With r²SCAN+rVV10, we obtain for the etch step (*N)2(*NH)Si(OH) + HF(g) + H2O(g) → (*N)2(*NH)SiF + H2O(g) + H2O(g) (HF replacing OH, with H2O as the proton's relay) on β-Si3N4(0001) (NH2: 6.0 nm⁻², NH: 6.0 nm⁻²) (in-plane cell area of 1.50 nm²) a Δμ per cell along the outward normal (final minus initial surface, any gaseous product removed) of 0.06 e Å. With r²SCAN+rVV10, we obtain for the etch step (*Ge)GeF3 + HF(g) → *GeH + GeF4(g) (HF breaking the last Ge-Ge back bond; once the site has reacted with 2 F2) on (2×1) Ge(100) with one fluorine atom chemisorbed on each atom of the surface dimers (in-plane cell area of 1.28 nm²) (remark: may include the relief of strain in an etched pit) a Δμ per cell along the outward normal (final minus initial surface, any gaseous product removed) of 0.15 e Å. Calculations on the etch step (*Si)GeH2(OH) + HCl(g) → *SiH + GeH2Cl(OH)(g) (HCl breaking the last Ge-Si back bond) on Si(111), with one H on each top Si atom (1.15 nm² cell) with r²SCAN+rVV10 yield a difference in outward supercell dipole between the transition state and the starting surface (TS minus surface) of -0.01 e Å, a Hirshfeld charge on the reacting Si atom at the transition state of 0.06 e, a Hirshfeld charge on the reacting Ge atom at the transition state of 0.40 e, a Hirshfeld charge on the reacting Cl atom at the transition state of -0.24 e, a Hirshfeld charge on the reacting H atom at the transition state of -0.04 e and a Δμ per cell along the outward normal (final minus initial surface, any gaseous product removed) of 0.17 e Å. Calculations on the etch step (*O)2ZrF2 + H2O(g) → (*O)ZrF2(OH)···*OH (H2O adding across the Zr-O back bond; once the site has reacted with 1 HF; Zr in place of the reacting Si atom; the site also has a dative bond to *OH) on α-cristobalite SiO2(101) with 4.9 single silanols per nm² (1.63 nm² cell) with r²SCAN+rVV10 yield a change Δp in the outward component of the cell's electric dipole moment from the starting surface to the final state with products adsorbed of -0.03 e Å. With r²SCAN+rVV10, we obtain for the etch step SOCl2(g) → Cl (on 3 Mo) + SOCl (near the surface, with no covalent bond to it) (SOCl2 breaking its S-Cl bond) on monolayer MoS2, with one top S in 16 missing (in-plane cell area of 1.40 nm²) a difference in outward supercell dipole between the transition state and the starting surface (TS minus surface) of 0.02 e Å. Calculations on the reaction NH3(g) → NH2* + H* (dissociative adsorption; NH2 goes to the Al rest atom and H to the Al adatom) at an adatom and the nearest rest atom (bare Al and bare Al) on clean AlN(0001)-2×2 with Al adatoms (1.00 nm² cell) with r²SCAN+rVV10 yield a transition-state shift in the cell's outward dipole with respect to the surface before the reaction step of 0.14 e Å, a Hirshfeld charge on the reacting N atom in the transition state of -0.27 e, a Hirshfeld charge on the reacting H atom in the transition state of -0.03 e and a change in the cell's outward dipole (with the products adsorbed, from the surface before the step) of 0.08 e Å. Calculations on the etch step (*Ge)(*GeH)(*Si)SiF + HF(g) + H2O(g) → (*Ge)(*GeH)SiF2 + *SiH + H2O(g) (HF breaking the Si-Si back bond, with H2O as the proton's relay) on Si0.5Ge0.5(100)(2×1) with two H per dimer (one on each atom) (reacting Si initially bonded to F (1.61 Å), Si (2.36 Å), Ge (2.40 Å) and Ge (2.46 Å), breaking the 2.36 Å bond, cell area 1.22 nm²) with r²SCAN+rVV10 (remark: one random arrangement of the alloy) yield a Δμ per cell along the outward normal (final minus initial surface, any gaseous product removed) of -0.09 e Å.